Computed values

Ta3CN2 (P-6m2), neutral N vacancy, 24-atom cell; DFT (PBE); average outward displacement of the defect's nearest neighbors: 0.021 Å; maximum host-atom displacement: 0.022 Å